Simulation summary

r2SCAN predicts that Si diffusing along the Ir(111)/TiN(111) CSL interface (Ti termination) (16:13 supercell match, relative rotation 13.9°, with the strain (0.8% and 0.8%) applied to TiN) (remark: this method missed its lab check; an idealized interface; metastable, as the host can rebuild around the defect) has an energy of the pair of substitutional Si and a vacancy on Ir sites above the most stable state of Si there of 1.03 eV.
PBEsol on HSE06 geometries predicts that Si on P's site in zinc-blende InP in F-43m (charge 0, spin 1/2, about Cs symmetry, nucleus: P with 4 In at 2.56 to 2.57 Å, 4.2 Å from the atom with the most spin, mean of 2 alike) (remark: sensitive to the k-mesh) has a net spin on the atom (in its Voronoi cell) of 0.043 electrons.
rev-vdW-DF2 gives an ordered monolayer of the thiol C11H24OS (R-SH → RS* + ½ H2, R = 11-hydroxyundecyl) on clean Al(111) (grafting density 3.63 molecules/nm², 1 per simulation cell) (remark: not checked against measurements; a thicker slab binds a little more weakly) a reaction energy per molecule (from the uncoated surface and the gas, negative if favourable) of -2.19 eV and a reaction energy per area (from the uncoated surface and the gas, negative if favourable) of -7.9 eV/nm².
ωB97M-V/C-PCM//B3LYP-D4 gives the aqueous cleavage of the Si-O bond of SiF-O at a corner of the cube Si8O12, whose other corners bear H (a cluster model of SiO2) by H3PO4 (associative pathway, 3 additional explicit waters, etchant concentration 1 mol/L) (remark: this method missed its lab check; the change with temperature is unreliable) a log10 of the Eyring rate per bond in s⁻¹ (80 °C, 1 mol/L of etchant) of -0.8 and a log10 of the Eyring rate per bond in s⁻¹ (160 °C, 1 mol/L of etchant) of -0.4.
r2SCAN gives an unsupported 0.71-nm-thick nanosheet with (0001) faces, made of WC (tungsten carbide) in P-6m2, hexagonal (thickness 5 atomic layers, two W-terminated surfaces, plus an ordered top-side Cl adlayer, areal density 6.8 at./nm²) a height of Cl above the film's highest atom of 1.79 Å and a shortest distance from adsorbed Cl to W of 2.48 Å.
rev-vdW-DF2 predicts that the SiHI2 adsorbate on the Si termination of TiSi2(111) (C54 structure) with an existing fluorine adlayer of 15.4 atoms nm⁻² (supercell area of 1.36 nm²) (remark: the surface itself rearranges; the layer rearranges into a lower form than its reference; the layer has a lower arrangement that the search missed; may include a further rebuilding of the surface) has a shortest bond from adsorbate Si to surface Si of 2.39 Å, a I-Si bond length within the adsorbate of 2.45 Å and a Si-H bond length within the adsorbate of 1.49 Å.
r2SCAN ΔSCF on r2SCAN+rVV10 geometries gives an As atom (in AsH2; bonded to 2 H, and to Si of the surface) of reacted AsH3 (split into AsH2 (on Si) and H (on Si)) on bare Si0.5Ge0.5(100) slab with surface dimers buckled in a p(2 × 2) pattern (adsorbed at an areal density of 0.82/nm²) (remark: not checked against measurements; one random arrangement of the alloy; other products may be lower) a core-level As 3d5/2 binding-energy shift (relative to As bonded to 3 H in gaseous AsH3) of -2.69 eV, an initial-state part of the As 3d5/2 shift (relative to As bonded to 3 H in gaseous AsH3) of 0.10 eV and a final-state (screening) part of the As 3d5/2 shift (relative to As bonded to 3 H in gaseous AsH3) of -2.79 eV.
ωB97M-V//ωB97X-D3(BJ) gives the gas-phase ion-pair formation e⁻ + LaCl3(NMe3) → LaCl2(NMe3)⁺ + Cl⁻ + e⁻ (remark: not checked against measurements) a thermochemical threshold energy at 0 K of 7.05 eV.
r2SCAN+rVV10//rev-vdW-DF2 predicts that atomic O adsorbed on Ru/Si-terminated CsCl-type RuSi(110) precovered with 12.3 Si per nm² (supercell area of 0.97 nm²) (remark: the same calculation in rev-vdW-DF2 missed its lab check on clean surfaces) has a formation energy (against H2O(g) and H2(g)) of -2.04 eV and a change in adsorption energy from the clean surface (positive if weaker) of -1.73 eV.
HSE06 on r2SCAN geometries gives an O atom (bonded to 1 In and 2 Ga; 3.41 Å from the defect) at an O vacancy holding one H (charge +1; as H on metal; the missing O was bonded to 1 In, 1 Ga and 1 Zn; nearest metals Zn at 1.8 Å, In at 2.0 Å, Ga at 2.5 Å, Ga at 3.3 Å and In at 3.7 Å) in a-InGaZnO4 cooled at a rate of 3 × 10¹² K/s (remark: such values missed their lab check; a learned potential made the glass) a quadrupole coupling C_Q of ¹⁷O of 5.74 MHz.
PBEsol predicts that Al2SSe2 quintuple layer of α-In2Se3 type (Se-Al-S-Al-Se from the top) (relaxed from polar initial positions, fourfold metal on the lower side, sixfold on the upper) (remark: not checked against measurements) has a calculated band gap of 1.5 eV.
r2SCAN gives a Ga atom (bonded to 5 O; 3.42 Å from the defect) at an O vacancy (charge +2; the missing O was bonded to 3 Ga; nearest metals Ga at 1.5 Å, Ga at 2.0 Å, Ga at 2.8 Å, Ga at 3.0 Å and Ga at 3.4 Å) in amorphous Ga-Zn-O with Ga:Zn = 5:1 (remark: such values missed their lab check; a learned potential made the glass) a quadrupole coupling C_Q of ⁷¹Ga of 8.8 MHz and a field-gradient asymmetry η of 0.40.
rev-vdW-DF2//r2SCAN+rVV10 gives initially bare rutile TiO2(110), after replacing 2.6 O per nm² by S (1.15 nm² supercell) (remark: sensitive to the slab's thickness) a shift of the vacuum level from the unmodified surface (against the potential deep in the slab) of 0.23 eV.
PBEsol predicts that the band of the rock of NH2 bonded to Si (mixed with the motion of the slab's own bonds; 7 modes per cell) at the reacting site before the step N-H* + MoCl5 → N-MoCl4* + HCl on β-Si3N4(0001) surface terminated with 6.0 NH2 and 6.0 NH per nm² (1.5 nm² surface cell) (remark: such values missed their lab check in r2SCAN+rVV10) has a harmonic wavenumber (intensity-weighted mean) of 873 cm-1.
HSE06 gives the vacancy-Si pair (Vac_Hf–Si_Hf) in zircon-type HfSiO4 (charge -1, spin 1/2, about C1 symmetry, nucleus: O with 1 Si at 1.70 Å and 1 Hf at 2.36 Å, with the most spin) an isotropic ¹⁷O hyperfine coupling a of -40.9 MHz, an axial ¹⁷O hyperfine coupling b (A∥ = a + 2b) of -130 MHz, a quadrupole coupling eQVzz/h of ¹⁷O of -14.7 MHz, a field-gradient asymmetry η of 0.36, a net spin on the atom (in its Voronoi cell) of 0.883 electrons and a net s spin on the atom (in its PAW sphere) of 0.011 electrons.
r2SCAN+rVV10 predicts that Ta single atom on a free-standing 1H-MoTe2 monolayer with a single O-for-Te substitution in the top Te layer (remark: this method missed its lab check; the top is a crossing of two electronic states; the path crosses beside the opening) has an energy relative to the free atom (at the transition state for passing through) of -2.20 eV, an energy relative to bulk Ta (at the transition state for passing through) of 6.10 eV and an energy relative to an adatom on the pristine sheet (at the transition state for passing through) of 0.24 eV.
BEEF-vdW on rescaled rev-vdW-DF2 geometries gives the Nb_Co defect 0.1 Å beneath the Co/Si-terminated (100) surface of CoSi (remark: the same calculation in rev-vdW-DF2 missed its lab check on pure metals) a segregation energy (from the like site 4.3 Å deep, negative if this site is favored) of -1.46 eV.
harmonic transition-state theory on optB88-vdW//rev-vdW-DF2 predicts that the dissociation step *HCOOH → *HCO + *OH on Cl/Mo(321) with 7.2 Cl atoms per nm² already on the surface (supercell area of 1.11 nm²) (remark: the same calculation in rev-vdW-DF2 missed its lab check on clean surfaces' barriers) has a log10 of the backward rate constant in s⁻¹ (300 °C, per site at unit coverages) of -4.5.
r2SCAN+rVV10 gives a C atom (in a molecule with no bond to the surface; bonded to 2 H and 2 C) of intact adsorbed EtCOOH on Si(100)-2×1 surface saturated with H–Si–Si–OH dimers, all oriented the same way within a row (adsorbed at an areal density of 0.85/nm²) (remark: the surface is metastable, as it has a lower form; at best metastable, as a reacted form is lower) a shortest bond length C-H of 1.09 Å, a longest bond length C-H of 1.10 Å, a shortest bond length C-C of 1.50 Å, a longest bond length C-C of 1.52 Å and a height above the adsorbate-free surface's top heavy atom of 2.3 Å.
RPBE on r2SCAN geometries predicts that Ni on Hf's site in HfB2 in P6/mmm (rich limits set by the pure elements or spontaneous vacancies, ignoring other compounds) (remark: not checked against measurements; may not be converged with the cell's size) has a solution energy (Hf-rich, Ni from bulk Ni) of 4.05 eV and a solution energy (B-rich, Ni from bulk Ni) of 1.12 eV.
HSE06 gives the Hf-Ge pair (Hf_Si–Ge_Si) in alpha-quartz SiO2 (spin-1/2 center with charge -1 and roughly C1 symmetry) (remark: a lower, rearranged state exists) a net spin on all the Ge atoms of 0.54 electrons, a net spin on all the Hf atoms of 0.00 electrons, a net spin on all the O atoms of 0.44 electrons and a net spin on all the Si atoms of 0.02 electrons.
r2SCAN gives P substituted for Si at the (211) twin boundary of C11b-type WSi2 (solute on the Si site 2.5 Å away from the interface plane, boundary area of 0.85 nm² per solute atom) (remark: not checked against measurements) a segregation energy from a substitutional site in bulk WSi2 (negative if bound) of -0.14 eV.
r2SCAN+rVV10 with HSE06 band edges predicts that a B interstitial defect (B_i) in cristobalite-like GeSe2 in I-42d, tetragonal (growth conditions chosen to minimise the dopant's formation energy, B chemical potential -0.11 eV referenced to the element) (remark: a lower state may be missing; not checked against measurements) has a formation energy with Fermi level at valence band top (charge -2) of 5.66 eV and a formation energy with Fermi level at valence band top (charge -3) of 7.22 eV.
LDA gives polar orthorhombic (Pca21) HfO2 with S on 1.56% of the anion sites (stress-free, Hf32O63S cell, uniform polarization reversal with oxygen crossing the cation planes, through Pbcm) (remark: the same calculation in r2SCAN+rVV10 missed its lab check; real films switch at far lower fields) an intrinsic coercive field from the path's steepest slope (forward) of 17.0 MV/cm and an intrinsic coercive field from the path's steepest slope (backward) of 16.9 MV/cm.
r2SCAN-D4//ωB97X-D3(BJ) gives gaseous HfCl3(hmds) (name: (bis(trimethylsilyl)amido)trichlorohafnium) (remark: not checked against measurements) a vertical ionization energy of 8.78 eV, an adiabatic ionization energy of 8.41 eV, a vertical electron affinity of 0.27 eV, an adiabatic electron affinity of 0.91 eV and an anion vertical detachment energy of 1.89 eV.
r2SCAN+rVV10 gives the reaction Ge-Se + H2 → Ge-H + H-Se of one molecule with one Ge-Se bond in amorphous phase of GeSe (one selected typical bond of 2.38 Å, first shell of 2 Se and 2 Ge around the attacked Ge and 2 Ge around the departing Se, whose bond angle is 105°) (remark: this method missed its lab check on reaction energies; a learned potential made the glass) a free energy of reaction (each gas at 1 bar, 25 °C) of 1.71 eV, a free energy of reaction (each gas at 1 bar, 400 °C) of 2.16 eV and a free energy of reaction (each gas at 1 bar, 900 °C) of 2.74 eV.
r2SCAN+rVV10//rev-vdW-DF2 predicts that the reaction HI* + O* → OH* + I* on Al/Cu-terminated θ-CuAl2(101) (remark: the same calculation in rev-vdW-DF2 missed its lab check) has an activation barrier from the separately adsorbed reactants of 0.07 eV.
harmonic transition-state theory on RPBE//rev-vdW-DF2 gives Al(CH3)2Cl* ⟶ Al(CH3)Cl* + CH3* on Al/Sc-terminated Al3Sc(111) with an I areal density of 5.2 atoms per nm² (supercell area of 1.16 nm²) (remark: the layer rearranges into a higher form than its reference, and a lower one may exist; may be too fast, as any rise to the separated fragments isn't counted; the reactant is unbound in this method, so this means little) a log10 of the forward rate constant in s⁻¹ (200 °C) of -2.5, a log10 of the forward rate constant in s⁻¹ (300 °C) of 0.0 and a log10 of the forward rate constant in s⁻¹ (400 °C) of 1.7.
r2SCAN predicts that an O atom (bonded to 3 Ga; 3.81 Å from the defect) at interstitial H (charge +1; as a hydroxyl; nearest metals Zn at 2.4 Å, Ga at 2.5 Å, Ga at 2.5 Å, In at 2.7 Å and In at 2.8 Å) in a-In–Ga–Zn–O with cation ratio In:Ga:Zn = 1:4:1 (remark: not checked against measurements; a learned potential made the glass; without the cell's charged background, about 0.2 eV higher per unit of positive charge; with the core hole its sign may differ) has an initial-state O 1s binding-energy shift (relative to its element's mean in the defect-free film) of -0.48 eV and an initial-state O 1s binding-energy shift (relative to the same atom without the defect) of 0.06 eV.
optB86b-vdW on r2SCAN geometries gives Fe impurity in Ta in Im-3m, cubic (remark: the same calculation in r2SCAN missed its lab check) an equilibrium activation energy of diffusion as an interstitial, from its most stable site of 2.78 eV.
r2SCAN gives a Ti interstitial defect (Ti_i) in ordered ZnSe0.25S0.75 in P-43m, cubic (atomically ordered alloy) a Bader charge of the Ti atom (defect charge +4) of 1.75 e, a Bader charge of the Ti atom (defect charge +3) of 1.64 e, a Bader charge of the Ti atom (defect charge +2) of 1.38 e and a Bader charge of the Ti atom (defect charge +1) of 1.11 e.
DD-PBE0 gives H interstitial in amorphous In-Ga-Sn-O (In:Ga:Sn = 1:1:1) (Fermi level at the conduction band edge, relative to ½H2) (remark: a learned potential made the glass; not checked against measurements) a standard deviation over sites of the formation energy (charge +1) of 0.28 eV and a standard deviation over sites of the formation energy (charge -1, counting only the hydride at -1) of 0.33 eV.